First-principles data

A full inhibitor layer of HCOOH (bound by HCOOH → CHO2* + ½ H2) on bare TiN(100) (1.78 nm² cell, 5.6 molecules per nm²) was studied in r2SCAN+rVV10 (remark: its electronic state is in doubt), where its mean length of the O-Ti bonds to the surface equals 2.06 Å, its mean Bader charge of a molecule's largest adsorbed fragment equals -0.69 e and its change in the cell's dipole moment from the uninhibited surface (positive if its positive end points outward) equals -0.75 e Å.